First-principles data

* InN (P63mc) with Ge on 6.25% of the In sites (2.0×10²¹ cm⁻³), periodic array of neutral dopants, at the undoped r2SCAN lattice, no spin-orbit coupling: DFT-r2SCAN (remark: not checked against measurements) Fermi velocity relative to that of the undoped band, corrected for supercell zone folding 0.99, unfolded spectral weight at the Fermi wave vector k_F 91 %, projection of the band onto Ge atoms at the Fermi surface 3.6 %, projection of the pristine host band onto the atom the dopant replaces, at the Fermi surface 2.5 %
* hexagonal ZnO (P63mc) with Mo substituting for 6.25% of the Zn atoms (2.6×10²¹ cm⁻³), dopants neutral and periodically arranged, cell fixed at undoped r2SCAN, Wyckoff site symmetry m, no SOC: DFT-r2SCAN (remark: not checked against measurements; another form is close in energy, and other methods may prefer it) Fermi velocity relative to that of the undoped band, corrected for supercell zone folding 0.83, unfolded spectral weight at the Fermi wave vector k_F 80 %, projection of the band onto Mo atoms at the Fermi surface 14 %, projection of the pristine host band onto the atom the dopant replaces, at the Fermi surface 2.6 %
* substitutionally Zr-doped Zn2SnO4 (P4122) (12.5% of Zn sites, 3.1×10²¹ cm⁻³), neutral impurity under periodic boundary conditions, site surrounded by 4 O, site-symmetry group 1, cell held at the undoped r2SCAN lattice, without spin-orbit coupling: HSE06 on r2SCAN geometries (remark: not checked against measurements; the host is distorted throughout the cell; another form is close in energy, and other methods may prefer it) conduction-band velocity normalised to the undoped value, after correction for supercell folding, at the energy to which one electron per dopant would fill the band 0.97, spectral weight of the unfolded conduction band at the level corresponding to one electron per dopant 54 %, zirconium admixture in the conduction band at the level reached if each dopant gave one electron 13 %, site-projected conduction-band weight (replaced atom, before doping, at the level reached with one electron per dopant) 3.3 %
* ZnSe (space group F-43m) doped with 6.9×10²⁰ cm⁻³ Al occupying 3.12% of the Zn sublattice, neutral dopants arranged periodically, fixed undoped r2SCAN cell, without spin-orbit interaction: DFT-r2SCAN (remark: not checked against measurements) Fermi velocity relative to that of the undoped band, corrected for supercell zone folding 0.99, unfolded spectral weight at the Fermi wave vector k_F 98 %, projection of the band onto Al atoms at the Fermi surface 2.4 %, projection of the pristine host band onto the atom the dopant replaces, at the Fermi surface 1.4 %
* AlN (P63mc) with P on 2.78% of the N sites (1.3×10²¹ cm⁻³), periodic array of neutral dopants, at the undoped r2SCAN lattice, no spin-orbit coupling: HSE06 on r2SCAN geometries (remark: not checked against measurements) conduction-band velocity normalised to the undoped value, after correction for supercell folding, at the energy to which one electron per dopant would fill the band 0.98, spectral weight of the unfolded conduction band at the level corresponding to one electron per dopant 84 %, phosphorus admixture in the conduction band at the level reached if each dopant gave one electron 2.0 %, site-projected conduction-band weight (replaced atom, before doping, at the level reached with one electron per dopant) 0.9 %
* InSb (space group F-43m) doped with 4.5×10²⁰ cm⁻³ Sn occupying 3.12% of the Sb sublattice, neutral dopant repeated periodically, cell clamped at the dopant-free r2SCAN+rVV10 lattice, SO coupling ignored: TASK on r2SCAN geometries (remark: not checked against measurements) Fermi velocity relative to that of the undoped band, corrected for supercell zone folding 1.01, unfolded spectral weight at the Fermi wave vector k_F 90 %, projection of the band onto Sn atoms at the Fermi surface 5.9 %, projection of the pristine host band onto the atom the dopant replaces, at the Fermi surface 2.5 %
* R3m InGaZnO4 with W substituted for 6.25% of the Ga atoms (7.7×10²⁰ cm⁻³), Ga and Zn on distinct layers, neutral supercell dopants, host r2SCAN lattice constants, 3m site symmetry, SOC neglected: LAK on r2SCAN geometries (remark: not checked against measurements; another form is close in energy, and other methods may prefer it) Fermi velocity relative to that of the undoped band, corrected for supercell zone folding 0.98, unfolded spectral weight at the Fermi wave vector k_F 98 %, projection of the band onto W atoms at the Fermi surface 0.9 %, projection of the pristine host band onto the atom the dopant replaces, at the Fermi surface 1.0 %
* α-Ga2O3 (R-3c) with Ge on 6.25% of the Ga sites (2.6×10²¹ cm⁻³), periodic array of neutral dopants, at the undoped r2SCAN lattice, no spin-orbit coupling: LAK on r2SCAN geometries (remark: not checked against measurements) Fermi velocity relative to that of the undoped band, corrected for supercell zone folding 1, unfolded spectral weight at the Fermi wave vector k_F 86 %, projection of the band onto Ge atoms at the Fermi surface 14 %, projection of the pristine host band onto the atom the dopant replaces, at the Fermi surface 3.3 %
* MgZnO2 (Pmc21) with H on 6.25% of the O sites (2.6×10²¹ cm⁻³), ordered alloy, periodic array of neutral dopants, site beside 2 Mg and 2 Zn, at the undoped r2SCAN lattice, site symmetry m, no spin-orbit coupling: LAK on r2SCAN geometries (remark: not checked against measurements; another form is close in energy, and other methods may prefer it) Fermi velocity relative to that of the undoped band, corrected for supercell zone folding 0.83, unfolded spectral weight at the Fermi wave vector k_F 78 %, projection of the band onto H atoms at the Fermi surface 1.4 %, projection of the pristine host band onto the atom the dopant replaces, at the Fermi surface 3.5 %
* InSb (space group F-43m) doped with 9.0×10²⁰ cm⁻³ Si occupying 6.25% of the In sublattice, neutral dopant repeated periodically, cell clamped at the dopant-free r2SCAN+rVV10 lattice, SO coupling ignored: TASK on r2SCAN geometries (remark: not checked against measurements) Fermi velocity relative to that of the undoped band, corrected for supercell zone folding 0.99, unfolded spectral weight at the Fermi wave vector k_F 81 %, projection of the band onto Si atoms at the Fermi surface 7.3 %, projection of the pristine host band onto the atom the dopant replaces, at the Fermi surface 3.0 %
* hexagonal GaN (P63mc) with P substituting for 2.78% of the N atoms (1.2×10²¹ cm⁻³), neutral dopants arranged periodically, fixed undoped r2SCAN cell, without spin-orbit interaction: LAK on r2SCAN geometries (remark: not checked against measurements) conduction-band velocity normalised to the undoped value, after correction for supercell folding, at the energy to which one electron per dopant would fill the band 0.99, spectral weight of the unfolded conduction band at the level corresponding to one electron per dopant 95 %, phosphorus admixture in the conduction band at the level reached if each dopant gave one electron 0.8 %, site-projected conduction-band weight (replaced atom, before doping, at the level reached with one electron per dopant) 1.7 %
* 2H-phase MoSe2 (P63/mmc) with 2.08% Si-for-Se substitution (dopant concentration 6.7×10²⁰ cm⁻³), layered bulk, neutral dopants in a periodic supercell, undoped r2SCAN+rVV10 lattice parameters, without SOC: TASK on r2SCAN+rVV10 geometries (remark: not checked against measurements) relative valence-band velocity after folding correction, at a hole filling of one per dopant 0.81, spectral weight kept by the valence band after unfolding, at the nominal E_F for one hole per dopant 77 %, atom-projected Si fraction of the valence band at E_F for a hole density equal to the dopant density 1.0 %, undoped-host share of the valence band on the replaced atom at the Fermi level for one hole per dopant 0.5 %
* AlAs (space group F-43m) doped with 3.4×10²⁰ cm⁻³ Ge occupying 1.56% of the As sublattice, neutral dopants arranged periodically, fixed undoped r2SCAN cell, without spin-orbit interaction: DFT-r2SCAN (remark: not checked against measurements; its carriers are neither clearly free nor bound) relative valence-band velocity after folding correction, at a hole filling of one per dopant 0.82, spectral weight kept by the valence band after unfolding, at the nominal E_F for one hole per dopant 58 %, atom-projected Ge fraction of the valence band at E_F for a hole density equal to the dopant density 16 %, undoped-host share of the valence band on the replaced atom at the Fermi level for one hole per dopant 1.3 %
* 4H-SiC (P63mc) with Tl on 1.56% of the C sites (7.6×10²⁰ cm⁻³), periodic array of neutral dopants, site beside 4 Si (hexagonal), at the undoped r2SCAN lattice, site symmetry 3m, no spin-orbit coupling: LAK on r2SCAN geometries (remark: not checked against measurements; another form is close in energy, and other methods may prefer it) relative valence-band velocity after folding correction, at a hole filling of one per dopant 0.92, spectral weight kept by the valence band after unfolding, at the nominal E_F for one hole per dopant 84 %, atom-projected Tl fraction of the valence band at E_F for a hole density equal to the dopant density 0.4 %, undoped-host share of the valence band on the replaced atom at the Fermi level for one hole per dopant 1.2 %